Computed values

Al2W2O9 (aluminum tungsten oxide) (space group P-1, no. 2), without spin polarization
functional: r2SCAN+rVV10
calculated bandgap energy: 3.2 eV

Mg2BeB2C3 (space group Amm2, no. 38), (120) surface plane
functional: r2SCAN+rVV10
VBM depth below vacuum: 4.1 eV

SrCa7V6O14 (strontium calcium vanadium oxide) (space group R-3, no. 148)
functional: r2SCAN+U
shear modulus: 90 GPa
tensile modulus: 222 GPa

NiCr2ZrO6 (space group P-3m1)
functional: r2SCAN+U
enthalpy of formation: -2.3 eV/atom

CsBiMn4Te3 (cesium bismuth manganese telluride) (space group Amm2, no. 38)
functional: HSE06
magnetic moment: 0.0 μ_B/atom

PbGeI3 (space group P-3m1)
functional: HSE06 with spin-orbit coupling
calculated bandgap energy: 0.3 eV

Fe2Pd4SeS3 (space group Cm), double counting: fixed, bands: pbesol, kelvin: 600
functional: PBEsol+DMFT at 600 K with a fixed double counting
minimum of the magnetic-ion character at the VBM and at the CBM (DMFT, 0 if gapless or if the gap is set by a wide band): 0.00 %

Ba-Sc-Co compound BaScCo3 (space group C2/m, no. 12)
functional: r2SCAN
calculated bandgap energy: 0.0 eV

Y8MnFe4Sc2GaO24 (space group Cc, no. 9)
functional: r2SCAN
E(lowest non-altermagnetic order) − E(lowest altermagnetic order): 8.1 meV per magnetic atom
avg. altermagnetic splitting ΔE_avg: 0.156 eV
maximum altermagnetic spin splitting: 0.49 eV

YSn2O3F (space group Imm2)
functional: r2SCAN+rVV10
density: 6.02 g/cm3
decomposition energy (negative if stable): 122 meV per atom
cohesive energy of the solid: 5.51 eV/atom

MgNb2Se4 (magnesium niobium selenide) (space group Pnnm, no. 58), without spin polarization
functional: r2SCAN+rVV10
calculated bandgap energy: 0.5 eV

Ni3TiO5 (nickel titanium oxide) (space group Cm, no. 8)
functional: r2SCAN+U
magnetic moment: 0.0 μ_B/atom